{"formula": "Cs3ThPu2Se6", "sg": "C2/m", "xc": "r2SCAN+rVV10", "states at the Fermi level per eV per atom of its element (Th 6d)": 0.42, "states at the Fermi level per eV per atom of its element (Th 5f)": 0.12, "states at the Fermi level per eV per atom of its element (Pu 6d)": 0.23, "states at the Fermi level per eV per atom of its element (Pu 5f)": 3.76, "states at the Fermi level per eV per atom of its element (Se 4p)": 0.035}